{"compound": "Sb substituting for Ni in amorphous Ni50Ta50", "system": "site average", "method": "RPBE on r²SCAN geometries", "remark": "not checked against measurements; a learned potential made the glass; some hops end in hardly any well; only 2 sites gave a value; sites were chosen for an easy hop of the host's atom", "barrier to jump into a neighbouring Ni vacancy [eV]": 1.25}
{"compound": "Zn on Ni's site in amorphous Ni55W45", "system": "mean over sites", "method": "PBEsol on r²SCAN geometries", "remark": "not checked against measurements; a learned potential made the glass; some hops end in hardly any well; only 1 site gave a value; sites were chosen for an easy hop of the host's atom", "barrier to jump into a neighbouring Ni vacancy [eV]": 1.74}